Simulation summary

## AlGa₂PAs₂ [Imm2, No. 44], (010) face, 17.8-Å-thick slab
MS2 results
remark: doubtful: it includes the strain energy of another functional's geometry
surface energy: 0.71 J/m²

## LiNaB₁₂C₂ [Pm, No. 6]
MN15-L results
mean electron mass: 0.30 electron masses

## Pd₅FeSb [P4/mmm, No. 123], Os-for-Fe substitution (Os_Fe), 1-in-4 replacement
LDA results
density of states within about 0.4 eV of the Fermi level: 0.751 states/eV per atom
spin polarisation near the Fermi level: -12.36 %
largest spin moment on one atom: 3.242 μB

## AlIn₃N₂As₂ [Cm, No. 8], (010) face, 9.1-Å-thick slab
optPBE-vdW results
remark: doubtful: it includes the strain energy of another functional's geometry
surface energy: 0.35 J/m²

## Hg₃MgTe₄ [Pmn2₁, No. 31], neutral Te on the Hg site (Te_Hg) (site 2 of 2), calculated in a cell of 32 atoms
HSE06 results
remark: doubtful
theoretical widest gap near the Fermi level: 0.818 eV
theoretical gap between filled and empty levels: 0.818 eV

## YScSe2 [P4/mmm], Cl substituting for Se (next to 2 Sc and 4 Y), 1 in 16
PBEsol results
substitution energy: 1.00 eV

## avogadrite (KBF₄) [Pnma, No. 62], (100) face, 8.6-Å-thick slab
r²SCAN+rVV10 results
surface energy: 0.36 J/m²

## Sn₂SSe₃ [P3m1, No. 156], Al-for-Sn substitution (Al_Sn) (site 1 of 4), 1-in-12 replacement
HSE06+D3(BJ) results
remark: doubtful: it includes the strain energy of another functional's geometry
substitution energy: -0.16 eV

## W2SSe3 [Pmm2], Sb substituting for Se (site 1 of 3), 1 in 12
revM11 results
remark: doubtful
net spin moment of the cell: 0.500 μB
largest spin moment on one atom: 0.118 μB

## Ga₄Cu₂NiSr [R3̄m, No. 166], (101̄0) face, 5.9-Å-thick slab
LDA results
work function: 4.20 eV

## SbAuF₆ [P1̄, No. 2], Cl-for-F substitution (Cl_F) (site 2 of 3), 1-in-24 replacement
HSE06 results
remark: doubtful: the cell isn't fully relaxed
substitution energy: 1.37 eV

## AgCuSb [I4/mmm], (100) surface, 8.3 Å film
LDA results
density of states within about 0.2 eV of the Fermi level: 0.401 states/eV per atom

## Ti₂ZrHfN₄ [P4mm, No. 99], (110) face, 8.8-Å-thick slab
HSE06 results
work function: 2.08 eV

## ZnCoIr₂, (110) film, ~8 Å thick
LDA results
work function: 5.13 eV

## CoNi [P-6m2], (11-20) surface, 3.7 Å film
BEEF-vdW results
density of states within about 0.2 eV of the Fermi level: 1.627 states/eV per atom
spin polarisation near the Fermi level: -82.33 %
largest spin moment on one atom: 1.914 μB

## Au6CuIn2 [P42/mnm]
optB88-vdW results
density of states within about 0.4 eV of the Fermi level: 0.251 states/eV per atom

## In₄PdCe [Cmcm, No. 63]
BEEF-vdW results
density of states within about 0.4 eV of the Fermi level: 1.212 states/eV per atom
largest spin moment on one atom: 0.981 μB

## Al₄PAs₃ [R3m, No. 160], neutral Al vacancy (V_Al) (site 1 of 4), calculated in a cell of 32 atoms
r²SCAN results
remark: doubtful: the moment doesn't fit the electron count, so bands are partly filled on this k-mesh
theoretical widest gap near the Fermi level: 1.210 eV
theoretical gap between filled and empty levels: 0.000 eV

## Al₄Pt₂Mn [R3̄m, No. 166]
PBEsol+SOC results
net moment: 0.28 μB per atom

## Al₃Fe₅ [Im3̄m, No. 229], Pb-for-Al substitution (Pb_Al), 1-in-12 replacement
PBEsol+DMFT results
largest lasting moment of a d shell in the paramagnet: 2.188 μB
largest instantaneous moment of a d shell: 2.516 μB

## FeAsO4 [C2], neutral Fe vacancy, 24-atom cell
DD-RSH-CAM results
theoretical gap between filled and empty levels: 3.744 eV
net spin moment of the cell: 4 μB
largest spin moment on one atom: 4.288 μB

## InY₃Bi₄O₁₂ [P1, No. 1]
r²SCAN results
density: 7.744 g/cm³
mean distance to the nearest neighbour: 2.200 Å
lattice constant a: 5.731 Å
lattice constant b: 6.131 Å
lattice constant c: 8.602 Å
mean distance from In to its 6 nearest neighbours: 2.212 Å

## Ni₂UP₂ [I4/mmm, No. 139], (100) face, 3.7-Å-thick slab
LDA results
net moment: 0.50 μB per atom

## Sn₂TaSe₆, neutral Se vacancy (V_Se) (next to 1 Sn and 2 Ta) in a sheet, calculated in a cell of 27 atoms
r²SCAN results
work function: 5.01 eV